DFT results

[HSE] aluminum nitride, complex formed by a sulfur dopant on a nitrogen site and a lithium dopant on an aluminum site (S_N–Li_Al), charge +1, spin 1, about Cs symmetry, nucleus: N with 4 Al at 1.87 to 1.90 Å, 2.91 Å from the atom with the most spin, mean of 2 alike: smallest-magnitude principal value of the ¹⁴N hyperfine tensor = 0.08 MHz, nitrogen-14 hyperfine interaction tensor eigenvalue with the middle absolute value = 0.10 MHz, largest-magnitude principal component of the nitrogen-14 hyperfine interaction = 2.98 MHz, core-polarization contribution to the ¹⁴N isotropic hyperfine coupling constant = -0.87 MHz
[HSE] gallium nitride, tungsten dopant on a gallium site (W_Ga), charge +1, spin 1, about C3v symmetry, nucleus: N with 4 Ga at 1.94 to 1.95 Å, 4.99 Å from the atom with the most spin, mean of 3 alike: smallest-magnitude principal value of the ¹⁴N hyperfine tensor = 0.81 MHz, nitrogen-14 hyperfine interaction tensor eigenvalue with the middle absolute value = 0.82 MHz, largest-magnitude principal component of the nitrogen-14 hyperfine interaction = 1.19 MHz, core-polarization contribution to the ¹⁴N isotropic hyperfine coupling constant = -0.07 MHz